First-principles data

Crystal & Space group & Method & Result \\
\hline
MgCd2Zn5S8 & P3m1 & mBJ & hole effective mass mh* harmonically averaged over directions 0.895 m_e \\
NbRhSn & F-43m & QSGW & calculated VBM–CBM gap 1.26 eV \\